Simulation summary

According to rev-vdW-DF2, the reaction of gaseous TaF5 with 13/2 Si2H6(g) to give solid TaSi2, 5/4 SiF4(g) and 39/4 SiH4(g) (remark: this method missed its lab check, putting depositions too far uphill) has an electronic reaction energy of -3.63 eV, a reaction free energy with each gas at 1 bar (200 °C) of -5.01 eV, a reaction free energy with each gas at 1 bar (300 °C) of -5.27 eV and a reaction free energy with each gas at 1 bar (400 °C) of -5.50 eV.

According to RPBE on rescaled r²SCAN geometries, a free-standing 1.05 nm thick (110) film of RhAl (space group Pm-3m) (5 atomic layers, with 8 O atoms/nm² adsorbed in an ordered layer on the top face) (remark: not checked against measurements) has an adsorption energy per O atom (against ½ O2, negative if bound, without zero-point energy) of -2.70 eV.

At the r2SCAN meta-GGA level, an O atom (bonded to 2 In and 1 Ga; 2.85 Å from the defect) at an O vacancy holding one H (charge +1; as H on metal; the missing O was bonded to 3 In and 1 Zn; nearest metals In at 2.1 Å, In at 2.3 Å, Zn at 2.4 Å, In at 2.7 Å and Zn at 3.1 Å) in a-InGaZnO (In:Ga:Zn = 4:2:3) (remark: such values missed their lab check; a learned potential made the glass) shows a quadrupole coupling C_Q of ¹⁷O of 4.20 MHz and a field-gradient asymmetry η of 0.45.

At the ωB97X-D3(BJ) level, the gas-phase protolysis SiH2Cl2 + HN(CH3)2 → SiH2ClN(CH3)2 + HCl shows an activation entropy at 298 K and 1 bar (from separated reactants, singlet path) of -166.7 J/(mol K) and a zero-point contribution to the activation enthalpy (from separated reactants, singlet path) of -7.0 kJ/mol.

According to ωB97M-V//ωB97X-D3(BJ), the splitting of a free PH3 molecule into neutral PH2 and H fragments (remark: not checked against measurements) has a bond dissociation energy at 0 K of 3.50 eV.

At the r²SCAN-D4//PBE0-D3(BJ) level, the gas-phase reaction InCl2(NEt2) → InCl2(NHEt) + C2H4 (remark: not checked against measurements) shows a reaction enthalpy at 298 K of 81.5 kJ/mol.

At the r²SCAN on r²SCAN+rVV10 geometries level, one H2O molecule in organosilicate glass (SiCOH) with one methyl group to each Si (modelled as Si22C22O33H66) (at one cell's bottleneck, centred 1.62 Å from the nearest atom of the undisturbed glass, closest contact H to O 1.94 Å) (remark: not checked against measurements; the glass is a bond-switching model) shows a barrier to permeation (highest point of the easiest path through the glass, relative to the free gas) of 0.00 eV and a barrier to diffusion (highest point of the easiest path through the glass, relative to the lowest site) of 0.41 eV.

At the r²SCAN+rVV10 level, ethanethiol adsorbed on bare Ru(0001) (1.01 nm² cell) shows a change in the cell's dipole moment on adsorption (positive if its positive end points outward) of 0.63 e Å, a change in work function on adsorption of -1.14 eV, a zero-point correction to the adsorption energy of 0.03 eV and a harmonic entropy of adsorption (250 °C, 1 bar) of -174 J/(mol K).

At the one-shot HSE06 on r²SCAN+rVV10 orbitals and geometries level, C2/m β-Ga2O3 as a free-standing (100) film of 4 cation layers (hkl relative to a 12.2 Å × 3.0 Å × 5.8 Å cell, unpassivated) (remark: not checked against measurements) shows a surface energy (mean of both faces) of 0.53 J/m2 and an energy relative to the bulk β (C2/m) phase of 147.1 meV per cation.

At the ωB97X-D3(BJ) level, the transition state of the gas-phase abstraction Ni(tmeda)Cl2 + H → Ni(CH3N(CH3)CH2CHN(CH3)CH3)Cl2 + H2 (doublet path; tmeda: tetramethylethylenediamine) (remark: spin-contaminated) shows a magnitude of the imaginary frequency of 952 cm-1, a Ni-H distance (additional bond between the two reactants) of 1.77 Å, a Ni-H Mayer bond order (additional bond between the two reactants) of 0.22, a total Hirshfeld charge on the first reactant's atoms of -0.01 e and a net spin population on the first reactant's atoms of 1.01.

According to transition-state theory on rev-vdW-DF2//r²SCAN+rVV10, the reaction SiH2(NEt2)2 → C8H21N2Si* + H* (by C-H scission; SiH2(NEt2)2 = bis(diethylamino)silane) at a full inhibitor layer of aniline (bound by aniline → C6H6N* + ½ H2; 2.6 per nm²) on clean Mo(110) (1.54 nm² periodic slab, gas held at 10 Pa) (remark: not checked against measurements; assumes that the H is carried off; with estimated vibrations) has a log10 of the net rate per site in s⁻¹, ignoring competing reactions (150 °C) of -26.1, a log10 of the net rate per site in s⁻¹, ignoring competing reactions (250 °C) of -21.8 and a log10 of the net rate per site in s⁻¹, ignoring competing reactions (350 °C) of -18.8.

At the r2SCAN meta-GGA level, CaCu5-type SrCu5 (r2SCAN-relaxed structure) shows a mean Fermi velocity of 7.51 ×10⁵ m/s.

According to detailed balance with unit sticking on optB88-vdW//rev-vdW-DF2, I2* on Ni/Si-terminated NiSi(111) (remark: the same calculation in rev-vdW-DF2 missed its lab check on binding energies; some starts fell apart, so it may be short-lived) has a log10 of the desorption rate constant in s⁻¹ (200 °C) of 5.2, a log10 of the desorption rate constant in s⁻¹ (300 °C) of 6.9 and a log10 of the desorption rate constant in s⁻¹ (400 °C) of 8.0.

At the transition-state theory on HSE06-D3(BJ)//r²SCAN+rVV10 level, the reaction H* + H* → H2(g) (recombinative desorption) at neighbouring atoms of two dimers in one row (Si-H and Ge-H) on H-covered Si0.5Ge0.5(001)-2×1, strained to the lattice of Si (−2.0%) (2.36 nm² cell) (remark: r2SCAN+rVV10 missed its lab check on barriers; one random arrangement of the alloy) shows a log10 of the rate constant of crossing the barrier in s⁻¹ (400 °C) of -0.8, a log10 of the rate constant of crossing the barrier in s⁻¹ (600 °C) of 2.7, a log10 of the rate constant of crossing the barrier in s⁻¹ (800 °C) of 4.9 and a log10 of the rate constant of crossing the barrier in s⁻¹ (1000 °C) of 6.4.

At the optB88-vdW//rev-vdW-DF2 level, the surface reaction BN(ads) → B(ads) + N(ads) on Al/Sc-terminated Al3Sc(111) (remark: not checked against measurements; the surface itself rearranges; an adsorbed atom has sunk below the surface) shows a reaction energy (each species adsorbed separately) of 0.43 eV.

According to DD-PBE0 on HSE06 geometries, a vacancy–N defect pair (VO–NO) in alpha-aluminum(III) oxide (space group R-3c) (charge +2, spin 1/2, about C1 symmetry, nucleus: O with 4 Al at 1.86 to 2.03 Å, 2.5 Å from the atom with the most spin) has an isotropic ¹⁷O hyperfine coupling a of -10.7 MHz, an axial ¹⁷O hyperfine coupling b (A∥ = a + 2b) of -4.98 MHz, a quadrupole coupling eQVzz/h of ¹⁷O of 2.06 MHz and a net spin on the atom (in its Voronoi cell) of 0.025 electrons.

At the r²SCAN+rVV10 level, the removal of one surface atom as W(g) on O-covered W(110) at a coverage of 3.5 O atoms/nm², starting from the clean surface (0.85 nm² surface cell) (remark: not checked against measurements; an upper bound) shows a removal energy (at the easiest site found, with any ligands taken from the surface) of 10.10 eV.

According to r²SCAN+rVV10//rev-vdW-DF2, an adlayer of NH2 on Al-terminated γ-TiAl(110) (surface cell area 1.37 nm²) (remark: not checked against measurements; the slab's lower magnetic state isn't used) has a mean formation energy per adsorbate (0.7 per nm², against NH3(g) and H2(g)) of -1.05 eV, a mean formation energy per adsorbate (2.9 per nm², against NH3(g) and H2(g)) of -0.94 eV, a mean formation energy per adsorbate (4.4 per nm², against NH3(g) and H2(g)) of -0.89 eV and a mean formation energy per adsorbate (10.2 per nm², against NH3(g) and H2(g)) of -0.74 eV.

At the HSE06 on r²SCAN geometries level, a Ga atom (bonded to 4 O; 3.74 Å from the defect) at interstitial H (charge +1; as a hydroxyl; nearest metals In at 2.5 Å, In at 2.7 Å, In at 2.7 Å, In at 2.9 Å and In at 3.2 Å) in amorphous In-Ga oxide (In:Ga = 3:1) (remark: such values missed their lab check; a learned potential made the glass) shows a quadrupole coupling C_Q of ⁷¹Ga of 17.1 MHz.

According to r²SCAN+rVV10//rev-vdW-DF2, Mo/N-terminated β-Mo2N(001) with adsorbed MoCl5 (remark: the same calculation in rev-vdW-DF2 missed its lab check on binding energies; may include the slab's own magnetism) has a harmonic free energy of adsorption at 10 Pa (200 °C) of -5.99 eV, a harmonic free energy of adsorption at 10 Pa (300 °C) of -5.69 eV and a harmonic free energy of adsorption at 10 Pa (400 °C) of -5.38 eV.

According to r2SCAN meta-GGA, an ordered alloy with Sc on 1 of 6 Ga sites in gallium mononitride (GaN) (space group P63mc) (wurtzite, charge-neutral Ga5ScN6 supercell, space group P31m, uniaxial tension along [0001], other stress components relaxed) has a strain energy (at 1% tensile strain) of 1.0 meV/atom, a strain energy (at 2.5% tensile strain) of 6.2 meV/atom, a strain energy (at 5% tensile strain) of 24.5 meV/atom, a strain energy (at 7.5% tensile strain) of 54.7 meV/atom, a strain energy (at 10% tensile strain) of 95.4 meV/atom and a strain energy (at 12.5% tensile strain) of 144.2 meV/atom.

At the r²SCAN+rVV10 level, AlMe3 adsorbed on α-cristobalite SiO2(101) with 4.9 OCH3 per nm² (molecularly adsorbed at 0.61 per nm²) (remark: not checked against measurements; at best metastable, as a reacted form is lower in r2SCAN+rVV10) shows an adsorption energy (against half a free Al2Me6 molecule) of -0.50 eV.

At the HSE06 on r²SCAN geometries level, hexagonal SiC (4H, P6₃mc) with 3.0×10²¹ Bi atoms/cm³ occupying 6.25% of the C positions (periodically repeated neutral dopants, h site coordinated by 4 Si, r2SCAN lattice constants of the pristine host, site symmetry 3m, no SOC) (remark: not checked against measurements; another form is close in energy, and other methods may prefer it; the valence band edge is ill-defined) shows a calculated mean energy of the second-lowest minority-spin impurity band in the gap (above the valence band edge) of 1.48 eV, a calculated bottom of the second-lowest minority-spin impurity band in the gap (above the valence band edge) of 0.61 eV, a calculated top of the second-lowest minority-spin impurity band in the gap (above the valence band edge) of 2.78 eV, a filling of the second-lowest minority-spin impurity band in the gap of 89 %, a share on Bi of the second-lowest minority-spin impurity band in the gap of 27 % and a share on Bi's neighbors of the second-lowest minority-spin impurity band in the gap of 26 %.

According to transition-state theory on rev-vdW-DF2//r²SCAN+rVV10, RuO4 adsorbed on a full inhibitor layer of 1,2,4-triazole (bound by triazole → C2H2N3* + ½ H2; 5.6 per nm²) on clean TiN(100) surface (1.78 nm² supercell) (remark: not checked against measurements; with estimated vibrations) has a Arrhenius activation energy of molecular desorption (250 °C) of 0.28 eV, a log10 of the rate constant of molecular desorption in s⁻¹ (150 °C) of 12.0, a log10 of the rate constant of molecular desorption in s⁻¹ (250 °C) of 12.7 and a log10 of the rate constant of molecular desorption in s⁻¹ (350 °C) of 13.1.

According to HSE06 + Boltzmann transport with a constant relaxation time, NiSb3 (space group Im-3) (r2SCAN structure) (remark: the same calculation in r2SCAN missed its lab check on Hall coefficients for a constant mean free path) has an ordinary weak-field Hall coefficient at 295 K (negative if electron-like) of -4.02 ×10⁻¹⁰ m³/C.

According to ωB97X-D3(BJ), gaseous AlH2(CF3)⁺ (doublet, rearranged, cation of: dihydrido(trifluoromethyl)aluminium) has a Hirshfeld charge on the Al atom of 0.80 e, a Hirshfeld charge on each H atom of -0.08 e, a Hirshfeld spin population on the Al atom of 0.01 and a Hirshfeld spin population on each H atom of 0.00.

At the r²SCAN-D4/SMD//B3LYP-D4 level, aqueous-phase scission of the gallium–arsenic bond in Ga(OH)2(H2O)-AsH2 (a molecular model for GaAs) by the OH⁻ ion (hydrolysis reaction, 4 additional explicit waters, etchant concentration 1 mol/L) (remark: this method missed its lab check; includes the metal's uptake of water; the metal may hold too few waters) shows a Gibbs energy of the reactant complex relative to the separated reactants (25 °C) of -57.0 kJ/mol, a Gibbs energy of the intermediate relative to the separated reactants (with the bond broken and no new group other than water on the metal, 25 °C) of 11.4 kJ/mol, a Gibbs energy of the second transition state relative to the separated reactants (H transfer, 25 °C) of 9.0 kJ/mol and a Gibbs energy of the product complex relative to the separated reactants (25 °C) of -47.2 kJ/mol.

According to HSE06 on r²SCAN+rVV10 geometries, a free-standing (001) slab of polar orthorhombic (Pca21) HfO2 with 6 cation layers (polar axis [001], (1×2) surface cell of 52 Å² with 3 × (OH⁻ adsorbed on the P+ surface, H⁺ on the P− surface)) (remark: not checked against measurements; includes the effect of the field from its faces' net charge; rough, as the bare film leaves this phase) has an energy change from the bare film (per pair of charges put on the faces, taking up H2O, negative if favorable) of -1.247 eV.

According to PBEsol + Boltzmann transport with a constant relaxation time, LuPb3 (space group Pm-3m) (r2SCAN-relaxed structure) (remark: the same calculation in r2SCAN missed its lab check on Hall coefficients for a constant mean free path) has an ordinary weak-field Hall coefficient at 295 K (negative if electron-like) of 1.27 ×10⁻¹⁰ m³/C.

At the r2SCAN meta-GGA level, C at the coincidence interface of Cu(111) with Si-terminated 3C-SiC(111) (most stable site, one solute atom per 0.72 nm², matched at 13:9 surface cells, rotated by 13.9°, SiC strained by -1.4% and -1.4%) (remark: an idealized interface, with no sites tried inside the SiC) shows a shortest C-Cu distance from the solute of 1.89 Å, a Bader charge of the C solute of -1.06 e and a Voronoi volume of the C solute of 6.9 Å³.

At the r²SCAN with semicore states level, an O atom (bonded to 1 In, 2 Ga and 1 Zn at 1.86 to 2.37 Å) in amorphous InGaZnO4 (defect-free, quenched sample 4) (remark: such values missed their lab check; a learned potential made the glass; the sign means little, as η is near 1) shows a quadrupole coupling C_Q of ¹⁷O of 2.97 MHz.

According to r²SCAN-D4//ωB97X-D3(BJ), gaseous Sn(OAc) (name: (acetato)tin) (remark: not checked against measurements) has a vertical ionization energy of 6.80 eV, an adiabatic ionization energy of 6.67 eV, a vertical electron affinity of 0.49 eV, an adiabatic electron affinity (the anion is rearranged) of 0.87 eV and an anion vertical detachment energy (the anion is rearranged) of 1.55 eV.